formula  case  functional  remark  isotropic ²⁵Mg hyperfine coupling a [MHz]  axial ²⁵Mg hyperfine coupling b (A∥ = a + 2b) [MHz]
rock-salt magnesium oxide  Ti–N defect pair (Ti_Mg–N_O), charge +2, spin 1/2, about C2v symmetry, nucleus: Mg with 5 O at 2.03 to 2.17 Å and 1 N at 2.18 Å, 2.18 Å from the atom with the most spin, mean of 4 alike  PBEsol on HSE06 geometries  the isotropic part lacks core polarization  0.88  -0.63